Task: estimate the vdW-DF2 result for Ca2TeF2 [P-3m1] (-0.5% biaxial strain in the (11-20) plane).
Answer: E(ε) − E(0) 0.410 meV atom⁻¹ and ⟨σ∥⟩ (tension positive) -0.458 GPa

Task: estimate the HSE06 hybrid DFT result for Hf2NZr [No. 129].
Answer: formation energy -0.92 eV/atom

Task: estimate the GGA-PBEsol result for InSnBi [I4mm].
Answer: B0 49 GPa

Task: estimate the PET-OMAD-S (machine-learned potential) result for Bi6LuY5 [No. 12].
Answer: volume 30.2 Å^3/atom

Q: What does r²SCAN-L give for IrPd3 [No. 194] (on the lattice of Pd3Co)?
A: The electronic DOS in a window of about ±0.2 eV centered on the Fermi energy is 1.745 states/eV per atom.

Q: What does SevenNet-0 (machine-learned potential) give for Sc5Mn4Cu [P4/mmm]?
A: The elastic stiffness constant C44 is 16.22 GPa, the Poisson's ratio from the Hill-averaged bulk and shear moduli is 0.371, the longitudinal wave velocity of the polycrystalline aggregate is 3.993 km/s, the polycrystalline transverse sound velocity is 1.808 km/s and the elastic Debye temperature θD is 238.8 K.

Q: What does GGA-PBEsol give for Ba2MnP2O8 [C2/m] (-1.6% biaxial strain in the (001) plane)?
A: The average electron effective mass is 1.77 mₑ.

Task: estimate the r2SCAN meta-GGA result for Ni3Ti-type Pt3Ti (+0.5% biaxial strain in the (10-10) plane).
Answer: lattice strain perpendicular to the (10-10) planes -0.411 %

Q: What does GGA-PBEsol give for Ga2Te5 [I4/m]?
A: The hole effective mass (harmonic mean over directions) is 0.297 mₑ.

Task: estimate the HSE06 hybrid DFT result for BaMoAsO6 [P312].
Answer: theoretical band gap Eg 1.56 eV

Q: What does PET-OMat-S (machine-learned potential) give for Au2Nb [No. 71]?
A: The B0 is 166 GPa.

Q: What does HSE06 hybrid DFT give for GePbSi [No. 164] (-1.2% biaxial strain in the (0001) plane) (remark: doubtful)?
A: The E(ε) − E(0) is 1.358 meV atom⁻¹.

Q: What does RPA@r²SCAN give for ZnAl2SnN4 [Pm] (Pm order with 62% unlike pairs)?
A: The E − E(Pm order, 46% unlike pairs) is 2.973 meV atom⁻¹.

Task: estimate the MACE-MPA-0 (machine-learned potential) result for BCTaW2 [No. 26].
Answer: minimum optical phonon frequency ω_min at the Γ point (imaginary modes negative) 46.23 cm^-1

Task: estimate the GGA-PBEsol result for Mg2S4Si [No. 164].
Answer: hole effective mass (harmonic mean over directions) 2.438 mₑ, Voigt–Reuss–Hill shear modulus 27.47 GPa, Hill-averaged Young's modulus 70.93 GPa, elastic stiffness constant C11 80.64 GPa and elastic stiffness constant C12 40.94 GPa

Task: estimate the v2-sregTM result for MnO4TiV [No. 8].
Answer: near-EF spin polarization -28.92 % and maximum spin magnetic moment on a single atom 4.233 μ_B